Formula; Symmetry; Case; Method; Remark; Result; measured
MgSnO3; R32; -; HSE06@PBE; -; computed E_gap 3.95 eV; MgSnO3 (phase not stated): optical gap = 3.38 eV (film, direct allowed, spray-deposited from 1:1 Mg:Sn solution, annealed at 500 C, Tauc plot)
RbNaBi2O4; C2; -; SevenNet-0+D3(BJ) (machine-learned potential); doubtful: it relaxed to a cell whose proportions differ from the given one's by over 8%; average volume per atom 19.1 Å³ per atom; -
Mg₃Na₂P₂S; P4/mmm; -0.8% (001) biaxial strain; GGA-PBEsol; -; computed E_gap 0.00 eV; -
GeSi₇; Amm2; uniaxial [001] strain of +0.5%; GFN1-xTB (tight binding); -; minimum optical phonon frequency ω_min at the Γ point (imaginary modes negative) 77.08 cm^-1; -
Co₂TeO₆; P4₂/mnm; -; PBE+U; -; net magnetization 0.00 μ_B/atom; -
In₂PAs; P-4m2; -; GW (G0W0@PBE); -; computed direct band gap 0.585 eV; -
MoC; P63/mmc; on the lattice of MoN; rev-vdW-DF2; -; "N(E) within ~0.2 eV of E_F 0.357 states/eV per atom; avg. Fermi velocity v_F 4.032 10⁵ m/s"; -
CrTaSe₄; -; 2D form; HSEsol; -; largest single-site spin moment (m_max) 3.022 Bohr magnetons; -